Computed values

Compound  Symmetry  Method  Remark  Mixing enthalpy with respect to C2/c ZnWS$_{4}$ and C2/c CuWS$_{4}$ [meV per atom]
monoclinic ZnCuW$_{2}$S$_{8}$  C2  LDA  doubtful: it includes the strain energy of another functional's geometry  7.527